DFT results

DFT-HSE06 run on an O vacancy with added 2 H near the interface of amorphous HfO2 on amorphous SiO2, 1.2 Å into the amorphous HfO2 from interface 1 (remark: one site in one model; the passivant doesn't stay bonded at the defect; this method missed its lab check) finished: transition level above valence band of amorphous HfO2 (+4/+2) = 2.84 eV
TASK run on an O vacancy with added H near the interface of amorphous HfO2 on amorphous Al2O3, 0.9 Å into the amorphous HfO2 from interface 1 (remark: one site in one model; a metastable level in HSE06; the glass itself may hold the carrier; the passivant doesn't stay bonded at the defect; includes a wider rearrangement of the stack; the same calculation in HSE06 missed its lab check) finished: transition level above valence band of amorphous HfO2 (+3/+2) = 4.88 eV, transition level above valence band of amorphous HfO2 (+2/+1) = 0.40 eV